Simulation summary

[r2SCAN] NaSr2OsO6 (P21/c, no. 14): μ_Os = 0.42 Bohr magnetons
[r2SCAN] VNi3Pd2 (Cmmm, no. 65): μ_V = 0.30 Bohr magnetons
[r2SCAN+rVV10] Rb3Y2TiTe6 (C2/m, no. 12): μ_Ti = 0.96 Bohr magnetons
[r2SCAN+U] USnCl6 (P-31c): μ_U = 1.90 Bohr magnetons